DFT results

We ran r2SCAN-D4//ωB97X-D3(BJ) on the reactant complex of the gas-phase protolysis BCl3 + (CH3)2NNH2 → BCl2NHN(CH3)2 + HCl (singlet) (remark: not checked against measurements) and found that its ΔH(298 K) relative to separated reactants is -111.8 kJ/mol.
We ran r2SCAN ΔSCF on r2SCAN+rVV10 geometries on an O atom (bonded to C, and to Al of the surface) of intact adsorbed acetone on non-crystalline Al2O3 carrying 7.2 OH per nm² of surface (coverage 0.90 per nm²) (remark: one small patch, and a learned potential made the glass; the surface is metastable, as it has a lower form; less sure, as electrons probably drifted into a level that the hole pulls down) and found that its O 1s binding energy (referenced to the vacuum level of the adsorbate-free surface, calibrated to one measured line) is 538.61 eV, its EB(O 1s) − EB(substrate O 1s) is 2.58 eV and its final-state contribution to the O 1s core-level shift relative to the substrate peak is 0.34 eV.
When Al-terminated γ-TiAl(110) with one Ti atom replaced by As at a depth of 1.3 Å (indices of the four-atom cell) is calculated with BEEF-vdW on rescaled rev-vdW-DF2 geometries (remark: the same calculation in rev-vdW-DF2 missed its lab check on pure metals), the substitution energy E_sub with AsH3 gas minus 3/2 H2 as the As reservoir and solid Ti as the Ti reservoir is -0.98 eV and the solute segregation energy (zero at the corresponding site 4.2 Å deep, negative where this site is more stable) is -0.50 eV.
We ran r2SCAN+rVV10 with HSE06 band edges on F on As's site in zinc-blende InAs [F-43m] (remark: spin-orbit coupling matters here, and is left out; a charge may not be stable; a lower state may be missing; this method missed its lab check) and found that its E(+2/0) - E_VBM is 0.32 eV and its E_CBM - E(+2/0) is 0.11 eV.
We ran HSE06-D3(BJ)//r2SCAN+rVV10 on the reaction Cl* + H* → HCl(g) (recombinative desorption) at two bonded surface atoms (Ge-Cl and Sn-H) on otherwise H-saturated Ge(110) (1.36 nm² cell) (remark: not checked against measurements) and found that its reaction energy to the separated products is 1.69 eV, its energy of reaction to the adsorbed products (desorption not included) is 1.40 eV and its E_des (product) is 0.30 eV.
We ran r2SCAN+rVV10 on W(CO)6 adsorbed on β-Si3N4(0001) with 6.0 F and 6.0 NH per nm² (coverage 0.67 per nm², intact) (remark: not checked against measurements) and found that its E_ads (negative for stable adsorption) is -0.55 eV.
We ran r2SCAN-D4//ωB97X-D3(BJ) on the gas-phase dissociative ionization e⁻ + BMe2(OH) → BMe2 + OH⁺ + 2 e⁻ (remark: not checked against measurements) and found that its Eth (thermochemical, 0 K) is 19.11 eV.
When a single Ga adatom on bare GaN(10-10) is calculated with HSE06//r2SCAN+rVV10 (remark: the same calculation in r2SCAN+rVV10 missed its lab check on barriers), the lowest hopping diffusion barrier is 0.486 eV and the activation energy for surface diffusion by hopping, second-lowest-barrier direction is 1.132 eV.
We ran HSE06 on r2SCAN+rVV10 geometries on calcium and silicon co-doped zinc blende AlN, 12.5 at.% Ca and 12.5 at.% Si on the cation sublattice (stress-free, one quasi-random Al36Ca6Si6N48 cell) (remark: not checked against measurements) and found that its energy relative to the wurtzite phase is 31.3 meV per formula unit.
When a H–As defect pair (H_i–As_C) in diamond (C) (charge 0, atom: C with 3 C at 1.49 to 1.55 Å and 1 As at 1.79 Å, 1.8 Å from the defect) is calculated with PBEsol ΔSCF on r2SCAN geometries (remark: such values missed their lab check), the binding-energy shift of the C 1s photoemission peak from its position in the defect-free material is -0.99 eV.
We ran r2SCAN on the interstitial N2 molecule in In2O3 (amorphous) (charge 0, as an N2 molecule, with N bonded to no metal, and N bonded to no metal) (remark: a learned potential made the glass) and found that its d(N–N) is 1.093 Å, its highest harmonic LVM wavenumber of the defect in a rigid host is 2387 cm⁻¹ and its average Bader charge of those N atoms is -0.05 e.
When an O atom (bonded to 1 In and 3 Ga; 3.41 Å from the defect) at an O vacancy holding one H (charge -1; as H on metal; the missing O was bonded to 1 In, 1 Ga and 2 Zn; nearest metals Zn at 1.7 Å, Ga at 2.0 Å, Zn at 2.3 Å, In at 2.5 Å and Zn at 3.2 Å) in amorphous InGaZnO4 with a low mass density of 4.75 g cm⁻³ is calculated with LAK on r2SCAN geometries (remark: such values missed their lab check; a learned potential made the glass; it may ionize in a larger cell; metals trap two of the electrons, and in HSE06 such forms are almost never as stable as charge +1; the sign means little, as η is near 1), the ¹⁷O quadrupolar coupling constant C_Q is 3.10 MHz.
When an O atom (bonded to 2 Ga and 1 Zn; 2.79 Å from the defect) at interstitial H (charge +1; as a hydroxyl; nearest metals Ga at 2.5 Å, Zn at 2.6 Å, Ga at 2.8 Å, Ga at 3.4 Å and Zn at 3.5 Å) in amorphous GaZnO_x (Ga/Zn = 5/1) is calculated with r2SCAN (remark: not checked against measurements; a learned potential made the glass; includes a lasting rearrangement of the glass; without the cell's charged background, about 0.2 eV higher per unit of positive charge; with the core hole its sign may differ), the initial-state O 1s core-level shift (CLS) from the mean O binding energy in the defect-free film is 0.20 eV and the initial-state ΔBE(O 1s) vs. the same atom without the defect is 0.27 eV.
When the beryllium–lutetium neutral-atom pair in isolation (lowest electronic state found, spin-unrestricted) is calculated with scalar-relativistic r2SCAN, the Nα − Nβ at R = 0.45 Å is 1, the Nα − Nβ at R = 0.5 Å is 1, the Nα − Nβ at R = 0.6 Å is 1, the Nα − Nβ at R = 0.7 Å is 1, the Nα − Nβ at R = 0.8 Å is 1 and the Nα − Nβ at R = 0.9 Å is 1.
We ran ωB97M-V/C-PCM//B3LYP-D4 on aqueous-phase oxidation by the HO2⁻ anion of the Si–H bond in SiGe modeled as a Si(GeH3)3–H cluster (3 further explicit waters, etchant at 1 mol/L, multistep oxidation) (remark: this method missed its lab check; probably too high, as this functional overestimates saddles with a long O-O bond) and found that its Gibbs energy of activation at 25 °C taken as the largest increase from the reactants or any preceding minimum is 86.4 kJ/mol and its per-bond log10 TST rate (rate in s⁻¹) for 1 M etchant at T = 25 °C is -2.3.
When an ordered monolayer of the phosphonic acid C12H11O3P (R-PO(OH)2 → RPO3H* + ½ H2, R = biphenyl-4-yl) on bare W(110) substrate (3.54 molecules per nm², 1 per cell) is calculated with optB88-vdW on rev-vdW-DF2 geometries (remark: not checked against measurements; noisy by about 0.05 eV), the work function of the bare surface is 5.06 eV.
When Sb on Si's site at the triple Shockley stacking fault (5,3) on (0001) in SiC [P63mc] (4H polytype, Zhdanov numbers counted towards the Si face, charge +1, relative to its hexagonal site in the bulk on the polar fault's lower-energy side) is calculated with HSE06 on r2SCAN geometries (VASP) (remark: not checked against measurements; uncertain by about 0.01 eV from the potential step across the fault), the relative energy of the site in a cubic-stacked layer 0.9 Å from the fault centre towards the anion-terminated face is 0.185 eV, the site energy at 1.6 Å from the fault center toward the cation face (hexagonal stacking) is 0.197 eV and the relative energy of the site in a cubic-stacked layer 3.5 Å from the fault centre towards the anion-terminated face is 0.113 eV.
We ran transition-state theory on rev-vdW-DF2//r2SCAN+rVV10 on the reaction RuCp2 → C10H9Ru* + H* (by C-H scission, with the H going to the surface's N; RuCp2 = bis(cyclopentadienyl)ruthenium) at a full inhibitor layer of butanal (bound by butanal → C4H7O* + ½ H2; 5.6 per nm²), less one molecule per cell, on bare TiN(100) (1.78 nm² cell, gas at 10 Pa) (remark: not checked against measurements; a spectator ligand has slipped on or left its metal; an unconfirmed saddle; the product can fall back, so it assumes a further step that takes 1 s; with estimated vibrations) and found that its log10 of the site-normalized net reaction rate in s⁻¹ at 150 °C, with competing channels neglected is -46.4, its log10 of the site-normalized net reaction rate in s⁻¹ at 250 °C, with competing channels neglected is -39.9 and its log10 of the site-normalized net reaction rate in s⁻¹ at 350 °C, with competing channels neglected is -35.4.
We ran ωB97M-V//ωB97X-D3(BJ) on the gas-phase reaction HfCpCl3 + Si(OH)(NH2)3 → Hf(OSi(NH2)3)Cl3 + CpH (second reactant: a molecular model of a silanol on nitride; surface modeled: silicon nitride) (remark: another of the model's groups binds in the highest saddle, which may lie too low) and found that its Eckart tunneling coefficient of the highest-lying transition state at 100 °C is 3, its Eckart tunneling coefficient of the highest-lying transition state at 200 °C is 2, its Eckart tunneling coefficient of the highest-lying transition state at 300 °C is 1.6 and its Eckart tunneling coefficient of the highest-lying transition state at 400 °C is 1.4.
When a Ni atom occupying a Co lattice site in fluorite-type CoSi2 is calculated with RPBE (remark: not checked against measurements), the relaxation volume ΔV_rel is 0.9 Å^3, the rate of change of formation energy with (001) in-plane biaxial tensile strain is -7 meV/% and the strain coefficient of the formation energy for uniaxial stress along [100], tension positive is -2 meV/%.
We ran TASK on cubic LuRu [Pm-3m] (remark: not checked against measurements) and found that its ρ₀λ figure of merit in the constant-mean-free-path approximation is 7.04 ×10⁻¹⁶ Ω m².
When O diffusion into the Al/Rh-terminated RhAl(110) surface (the most weakly bound atom of an adsorbed layer of 5.3 O atoms/nm² (4 per cell), with the others left on the surface, from its most stable site on the surface to that up to 2.15 Å deep) is calculated with rev-vdW-DF2 + harmonic transition-state theory (remark: not checked against measurements), the log10 k (k in s⁻¹) at 200 °C is -11.2, the log10 k (k in s⁻¹) at 300 °C is -7.0 and the log10 k (k in s⁻¹) at 400 °C is -4.1.
We ran r2SCAN ΔSCF on r2SCAN+rVV10 geometries on a C atom (bonded to 2 H, C and S) of intact adsorbed EtSH on bare Si(100), with buckled dimers (p(2×2)) (coverage 0.85 per nm²) (remark: not checked against measurements; at best metastable, as a reacted form is lower; less sure, as electrons probably drifted into a level that the hole pulls down) and found that its core-level C 1s binding-energy shift (relative to C bonded to 2 H, C and S in gaseous EtSH) is -0.80 eV and its final-state (screening) part of the C 1s shift (relative to C bonded to 2 H, C and S in gaseous EtSH) is -2.26 eV.
When gaseous CF3CHFCHF2 (name: 1,1,1,2,3,3-hexafluoropropane) is calculated with B2GP-PLYP-D3(BJ)//ωB97X-D3(BJ) (remark: not checked against measurements), the AEA (highly stretched anion) is 0.09 eV and the vertical electron detachment energy of the strongly stretched anion is 3.18 eV.
We ran r2SCAN-D4//ωB97X-D3(BJ) on the gas-phase dissociative ionization e⁻ + Mo(PhEt)(CO) → Mo(CO)⁺ + PhEt + 2 e⁻ (PhEt: ethylbenzene) (remark: not checked against measurements) and found that its Eth (thermochemical, 0 K) is 9.20 eV.
We ran DLPNO-CCSD(T)/CBS//B3LYP-D4 plus ωB97M-V/SMD solvation on Si–O bond cleavage by aqueous HF2⁻ in the low-k organosilicate cluster model Si(OSiH3)2(CH3)-OSiH3 (3 further explicit waters, etchant at 1 mol/L, associative path) (remark: this method missed its lab check) and found that its Gibbs energy of activation at 25 °C taken as the largest increase from the reactants or any preceding minimum is 70.8 kJ/mol and its per-bond log10 TST rate (rate in s⁻¹) for 1 M etchant at T = 25 °C is 0.4.
We ran r2SCAN molecular dynamics on the recoil ejection of Al from the surface of clean (111) surface of aluminum (kick 50° from the outward normal at a random open azimuth to the Al atom, which has 9 Al-Al bonds to the surface and is outermost, 0.83 nm² cell at 0 K, one trajectory after a recoil of 6.658 eV) and found that its normal component of the Al kinetic energy after 81.51 fs is 1.44 eV, its normal component of the Al kinetic energy after 98.33 fs is 0.98 eV, its normal component of the Al kinetic energy after 119.93 fs is 0.66 eV and its normal component of the Al kinetic energy after 143.37 fs is 0.51 eV.
When a H–Al defect pair (H_i–Al_Hf) in ferroelectric orthorhombic HfO2 (charge -2, C1 symmetry, atom: the defect's H, with 3 Hf and 5 O as neighbours) is calculated with r2SCAN, the largest wavenumber from the one-atom partial Hessian (rest of the lattice frozen) is 1556 cm⁻¹, the Einstein-oscillator wavenumber ν̃_E for one atom vibrating along its second-stiffest axis in an otherwise rigid lattice is 1162 cm⁻¹ and the Einstein-oscillator wavenumber ν̃_E for one atom vibrating along its axis of smallest force constant in an otherwise rigid lattice is 1087 cm⁻¹.
When H–O bond scission of OH* to H* + O* over the Al/Co termination of CoAl(110) is calculated with r2SCAN+rVV10//rev-vdW-DF2 (remark: the same calculation in rev-vdW-DF2 missed its lab check; the slab's lower magnetic state isn't used), the activation energy from the adsorbed reactant is 0.97 eV.
We ran r2SCAN+rVV10 on free-standing 2H-MoTe2 monolayer with H at the Te site (remark: a lower bound, as the guest's own compounds aren't counted; not checked against measurements) and found that its neutral-state formation energy, Mo-rich, relative to H2 gas for H is 1.65 eV and its neutral-state formation energy, Te-rich, relative to H2 gas for H is 1.98 eV.
We ran binary-encounter-Bethe (BEB) theory on Hartree-Fock orbitals with an ωB97M-V threshold on gaseous Ti(SiMe3)Cl3 (name: trichloro(trimethylsilyl)titanium) (remark: not checked against measurements; Hartree-Fock's electronic state may differ from DFT's) and found that its total electron-impact ionization cross section at the peak is 23.6 Å² and its electron energy at the ionization cross section maximum is 72 eV.
When a free-standing (110) slab of polar orthorhombic (Pca21) Hf0.5Zr0.5O2 with 8 cation layers (polar axis c, Hf and Zr in alternate planes, with 1 HCl taken up on each face per 37 Å² cell) is calculated with one-shot HSE06 on r2SCAN+rVV10 orbitals and geometries (remark: this method missed its lab check; sensitive to the arrangement of H; the k-mesh can miss a band edge), the ionization energy (IE) from the bulk VBM to the mean vacuum level of the two faces is 8.87 eV.